We ran PBEsol on calcium disulphide (CaS$_{2}$) (Pna2$_{1}$, No. 33) and found that its average volume per atom is 21.8 A^3/atom. When Ge$_{2}$ZnO$_{2}$Cl$_{2}$ (C2/m, No. 12) is calculated with r2SCAN+rVV10, the enthalpy of formation is -1.29 eV atom⁻¹.